Calculations on Y2RuIn8 (P4/mmm) with DFT (r2SCAN) yield a reflectance (λ = 450 nm) of 63 %, a reflectance (λ = 550 nm) of 64 %, a reflectance (λ = 633 nm) of 63 % and a reflectance (λ = 650 nm) of 63 %.
Calculations on hexagonal ZrPt₃Al₂ (P6₃/mmc) with DFT (r2SCAN) yield a reflectance (λ = 450 nm) of 38 %, a reflectance (λ = 550 nm) of 41 %, a reflectance (λ = 633 nm) of 41 % and a reflectance (λ = 650 nm) of 40 %.
With DFT (r2SCAN), we obtain for RhCuZn3 (Cmcm) a reflectance (λ = 450 nm) of 45 %, a reflectance (λ = 550 nm) of 52 %, a reflectance (λ = 633 nm) of 62 % and a reflectance (λ = 650 nm) of 63 %.
With DFT (r2SCAN), we obtain for orthorhombic La₃Au₂Zn₃ (Cmcm) a reflectance (λ = 450 nm) of 50 %, a reflectance (λ = 550 nm) of 59 %, a reflectance (λ = 633 nm) of 65 % and a reflectance (λ = 650 nm) of 66 %.